1. Al(CH3)3F_ads + RhF5_ads → Al(CH3)2F_ads + Rh(CH3)F5_ads over Rh(111): harmonic transition-state theory on rev-vdW-DF2 (remark: this method missed its lab check on barriers; only an estimate, as no saddle converged; further bonds break past the saddle) log10 of the backward rate constant in s⁻¹ (300 °C, per site at unit coverages) 0.8
2. diamond cubic silicon (No. 227), C–vacancy pair (V_Si–C_Si), charge -1, spin 1/2, about Cs symmetry, nucleus: Si with 3 Si at 2.37 to 2.49 Å, 3.66 Å from the atom with the most spin, mean of 2 alike: DD-PBE0 on HSE06 geometries (remark: the isotropic part lacks core polarization) isotropic ²⁹Si hyperfine coupling a -30.5 MHz, axial ²⁹Si hyperfine coupling b (A∥ = a + 2b) -1.94 MHz
3. bcc-Ta(110)/fcc-Cu(111) heterostructure, most stable of 3 small samples, stacked bottom to top, 10:14 surface unit cells, max. strain 1.6%, 9° twist between close-packed directions, the two interfacial planes randomly intermixed (~50% of atoms exchanged): RPBE (remark: the same calculation in r2SCAN missed its lab check; the mixing is imposed, and needn't be stable) work of adhesion (between the lower Ta and the upper Cu, including the energy of unmixing) 2.02 J/m²
4. interstitial Al in a-SiN:H with 20 at.% H, charge q = +1, average of all cells: PBEsol on r²SCAN geometries (remark: not checked against measurements; the glass is a bond-switching model; may be too low, as a lower state was found; a lower path may be missing; the guest binds to a flaw of the glass in some cells) barrier to migrate 10 Å from its lowest site 3.27 eV
5. amorphous SiO2 with 4.1 OH per nm², reaction O-H* + HfCp2Me2 → O-Hf(C5H5)2Me* + CH4 (HfCp2Me2 = bis(cyclopentadienyl)dimethylhafnium) at a full inhibitor layer of acetic acid (bound by AcOH + OH* → C2H3O2* + H2O; 3.4 per nm²), 1.45 nm² cell: rev-vdW-DF2//r²SCAN+rVV10 (remark: not checked against measurements; a spectator ligand has slipped on or left its metal; one patch of a glass that a learned potential made; the slab has a lower form) reaction energy (from the separated reactants to the adsorbed products) -0.56 eV, reaction energy (from the separated reactants to the separated products) -0.42 eV
6. zinc-blende AlAs (F-43m), Be on Al's site, charge -1, no free-carrier scattering, 1e20 defects/cm³, 300 K, relaxation-time approximation: PBEsol (partly with r²SCAN force constants) + T-matrix and Boltzmann transport (remark: the same calculation in r2SCAN missed its lab check on dopants that give free carriers; the defect's scattering is probably a little low) phonon frequency (below which 50% of the heat is carried) 1.8 THz, phonon mean free path (below which 50% of the heat is carried) 380 nm
7. hydrogen-containing amorphous carbon (36 at.% H, cell formula C96H54), one N2 molecule, most stable site in a single supercell, center 2.86 Å from the nearest unperturbed host atom, shortest guest–host distance d(N–H) = 2.62 Å: r²SCAN on r²SCAN+rVV10 geometries (remark: not checked against measurements; the glass is a bond-switching model; for the intact gas, which may also react with the glass) solution energy (from the free gas, negative if bound) -0.08 eV
8. reaction Ir(MeCp)(cod)* + O* → Ir(MeCp)* + cyclo[CH(O)CH2CH2CHCHCH2CH2CH]* on Ir(211), cod: 1,5-cyclooctadiene: rev-vdW-DF2 (remark: this method missed its lab check; a much lower path may exist) activation barrier from the separately adsorbed reactants 3.11 eV